{"formula": "reaction SiH2(CH3)(N(CH3)2) + H2 → SiH3N(CH3)2 + CH4 in the gas phase", "xc": "transition-state theory with Eckart tunneling on r²SCAN-D4//ωB97X-D3(BJ)", "remark": "the same calculation in ωB97M-V missed its lab check on rates", "log10(k_∞/cm³ molecule⁻¹ s⁻¹) at 100 °C": -47.2, "log10(k_∞/cm³ molecule⁻¹ s⁻¹) at 200 °C": -40.1, "log10(k_∞/cm³ molecule⁻¹ s⁻¹) at 300 °C": -35.3, "log10(k_∞/cm³ molecule⁻¹ s⁻¹) at 400 °C": -31.9}
{"formula": "gas-phase silylation Ni(Me-amd)2 + Si2H6 → Ni(Me-amd)(SiH3) + SiH3N(C(CH3)(NCH3))(CH3)", "case": "Me-amd: N,N'-dimethylacetamidinate", "xc": "transition-state theory with Eckart tunneling on PW6B95-D3(BJ)//ωB97X-D3(BJ)", "remark": "not checked against measurements; needs a change of spin, so may be far slower; another path, which needs no crossing of spins, may set the rate; a far lower saddle may exist; another path may be far faster", "common logarithm of the limiting high-pressure second-order rate constant in cm³/(molecule·s) at 100 °C via the triplet pathway": -21.7, "common logarithm of the limiting high-pressure second-order rate constant in cm³/(molecule·s) at 200 °C via the triplet pathway": -20.2, "common logarithm of the limiting high-pressure second-order rate constant in cm³/(molecule·s) at 300 °C via the triplet pathway": -19.2, "common logarithm of the limiting high-pressure second-order rate constant in cm³/(molecule·s) at 400 °C via the triplet pathway": -18.4}
{"formula": "gas-phase reaction MoOCl3I + HI → MoOCl2I2 + HCl", "xc": "transition-state theory with Eckart tunneling on ωB97M-V//ωB97X-D3(BJ)", "remark": "this method missed its lab check on rates", "log10(k_∞/cm³ molecule⁻¹ s⁻¹) at 100 °C": -21.9, "log10(k_∞/cm³ molecule⁻¹ s⁻¹) at 200 °C": -20.3, "log10(k_∞/cm³ molecule⁻¹ s⁻¹) at 300 °C": -19.1, "log10(k_∞/cm³ molecule⁻¹ s⁻¹) at 400 °C": -18.3}
{"formula": "gas-phase reaction Ta(CH3)3Cl2 + CH3SH → Ta(CH3S)(CH3)3Cl + HCl", "xc": "transition-state theory with Eckart tunneling on r²SCAN-D4//ωB97X-D3(BJ)", "remark": "the same calculation in ωB97M-V missed its lab check on rates", "log10(k_∞/cm³ molecule⁻¹ s⁻¹) at 100 °C": -24.4, "log10(k_∞/cm³ molecule⁻¹ s⁻¹) at 200 °C": -22.2, "log10(k_∞/cm³ molecule⁻¹ s⁻¹) at 300 °C": -20.8, "log10(k_∞/cm³ molecule⁻¹ s⁻¹) at 400 °C": -19.7}
{"formula": "gas-phase protonolysis CpRh(CO)2 + PH3 → Rh(PH2)(CO)2 + CpH", "xc": "transition-state theory with Eckart tunneling on ωB97M-V//ωB97X-D3(BJ)", "remark": "this method missed its lab check on rates", "log10(k_∞/cm³ molecule⁻¹ s⁻¹) at 100 °C": -29.2, "log10(k_∞/cm³ molecule⁻¹ s⁻¹) at 200 °C": -26.0, "log10(k_∞/cm³ molecule⁻¹ s⁻¹) at 300 °C": -23.8, "log10(k_∞/cm³ molecule⁻¹ s⁻¹) at 400 °C": -22.3}
{"formula": "gas-phase reaction Ga(C2H5)2(OH) + H2O → Ga(C2H5)(OH)2 + C2H6", "xc": "transition-state theory with Eckart tunneling on r²SCAN-D4//ωB97X-D3(BJ)", "remark": "the same calculation in ωB97M-V missed its lab check on rates", "log10(k_∞/cm³ molecule⁻¹ s⁻¹) at 100 °C": -18.4, "log10(k_∞/cm³ molecule⁻¹ s⁻¹) at 200 °C": -17.4, "log10(k_∞/cm³ molecule⁻¹ s⁻¹) at 300 °C": -16.7, "log10(k_∞/cm³ molecule⁻¹ s⁻¹) at 400 °C": -16.2}
{"formula": "bimolecular gas-phase addition step HCOOH + MoO2Cl2 → MoO(HCOO)(OH)Cl2", "xc": "transition-state theory with Eckart tunneling on CCSD(T)//ωB97X-D3(BJ)", "remark": "not checked against measurements; may be far slower at low pressure; its basis overbinds saddles with such heavy atoms, so the barrier is probably too low", "log10(k_∞/cm³ molecule⁻¹ s⁻¹) at 100 °C": -19.1, "log10(k_∞/cm³ molecule⁻¹ s⁻¹) at 200 °C": -18.2, "log10(k_∞/cm³ molecule⁻¹ s⁻¹) at 300 °C": -17.7, "log10(k_∞/cm³ molecule⁻¹ s⁻¹) at 400 °C": -17.2}
{"formula": "gas-phase protolysis SiH(N(CH3)2)(NH2)2 + NH3 → Si(N(CH3)2)(NH2)3 + H2", "xc": "transition-state theory with Eckart tunneling on PBE0-D3(BJ)//ωB97X-D3(BJ)", "remark": "the same calculation in ωB97M-V missed its lab check on rates", "log10(k_∞/cm³ molecule⁻¹ s⁻¹) at 100 °C": -32.8, "log10(k_∞/cm³ molecule⁻¹ s⁻¹) at 200 °C": -29.0, "log10(k_∞/cm³ molecule⁻¹ s⁻¹) at 300 °C": -26.4, "log10(k_∞/cm³ molecule⁻¹ s⁻¹) at 400 °C": -24.6}